When CuInSTe (I212121) is calculated with r²SCAN, the lowest zone-centre optic mode frequency (negative when imaginary) is 58.15 cm-1, the average lattice thermal conductivity at 300 K is 5.228 W m⁻¹ K⁻¹ and the directionally averaged lattice thermal conductivity at 300 K without isotope scattering is 5.279 W m⁻¹ K⁻¹.
When AlVO4 (F-43m) (at 3 GPa) is calculated with r²SCAN, the theoretical Eg (direct) is 3.998 eV.
We ran GGA-PBEsol on MnTl2Cl5Br (I4mm) and found that its net spin moment is 0.33 μ_B/atom.
When CuZr2As4 (P-4m2) (-1.5% biaxial strain parallel to (001)) is calculated with HISS, the volume per atom is 18.1 Å^3/atom.
We ran HSE on strontium triarsenide (SrAs3) (C2/m) and found that its theoretical Eg (direct) is 1.147 eV.
When TlCs4Br5 (I4) (-0.5% biaxial strain parallel to (001)) is calculated with r²SCAN, the lowest zone-centre optic mode frequency (negative when imaginary) is 26.43 cm-1, the ε∞ (isotropic average) is 2.729, the zero-frequency electronic refractive index (directional average) is 1.652 and the double refraction (ne − no) is -0.008.
When Cu4Ra2AsP3 (Amm2) is calculated with r2SCAN+rVV10, the ΔHf is -0.57 eV per atom.
We ran GGA-PBEsol on ZrTiMo2Si4 (Pm) and found that its lowest zone-centre optic mode frequency (negative when imaginary) is 145.2 cm-1.
When RhZrLu2 (P4/mmm) is calculated with GGA-PBEsol, the lowest zone-centre optic mode frequency (negative when imaginary) is 71.85 cm-1.
When NbSc2SiO7 (Cm) is calculated with HSE (remark: doubtful: a missing or small moment may come from starting with too little spin, or none), the DOS within ~0.4 eV of EF is 0.175 states/eV per atom.
When Ag4Sn (C2/m) is calculated with GGA-PBEsol, the DOS within ~0.2 eV of EF is 0.262 states/eV per atom, the Voigt–Reuss–Hill shear modulus is 25.68 GPa, the Hill Young's modulus EH is 71.23 GPa, the direction-averaged Drude plasma frequency is 6.717 eV, the directionally averaged resistivity–mean free path product is 12.33 10⁻¹⁶ Ω m² and the Hill-averaged Poisson ratio is 0.387.
We ran r2SCAN+D3(BJ) on PtSn3S6Se2 (P3m1) and found that its volume per atom is 22.8 Å^3/atom.